DFT-r2SCAN gives the Ca(La) defect in t-lanthanum niobate (1 in 4) a net spin moment of the cell of 1 μB and a largest spin moment on one atom of 0.092 μB.